1. LuHfTaO6 (Pc): r2SCAN static dielectric constant 20.7
2. LaCoO3 (lanthanum cobaltate) (P-1): PBEsol+U static dielectric constant 29.1